{"formula": "TiCu2Si2", "sg": "I4/mmm", "xc": "r²SCAN", "formation energy per atom [eV per atom]": -0.3}
{"formula": "ScMn4Al8", "sg": "I4/mmm, tetragonal", "xc": "r²SCAN", "density [g/cm³]": 4.10, "E_compound − E_competing phases [meV per atom]": 14, "E_coh [eV per atom]": 3.86, "DOS at the Fermi level [per eV per atom]": 0.28}
{"formula": "Nb7B4C4", "sg": "Immm", "case": "interstitial H", "xc": "r²SCAN", "binding energy for single-H insertion [eV]": -0.95, "partial atomic volume of a single added H atom [Å^3]": 2.2, "net spin moment change of the simulation cell after inserting one hydrogen atom [μB]": 0.00}
{"formula": "FeB-type YNi", "sg": "Pnma, orthorhombic", "case": "(001)-oriented surface, spin polarisation off", "xc": "r²SCAN", "surface formation energy [J m-2]": 1.3}
{"formula": "BaZr2TeSe3", "sg": "I4/mmm, tetragonal", "case": "(001)-oriented surface", "xc": "r²SCAN+rVV10", "surface formation energy [J m-2]": 0.3}
{"formula": "CuGa2AsS2", "sg": "I-4m2, tetragonal", "xc": "r²SCAN", "formation energy per atom [eV per atom]": -0.6}
{"formula": "CsTl3Cl4", "sg": "Im-3m, cubic", "xc": "r²SCAN+rVV10", "density [g/cm³]": 6.35, "E_compound − E_competing phases [meV per atom]": 22, "E_coh [eV per atom]": 3.11}
{"formula": "Ni2InGa2", "sg": "P-3m1, trigonal", "case": "(01-12)-oriented surface, spin polarisation off", "xc": "r²SCAN", "surface formation energy [J m-2]": 1.3}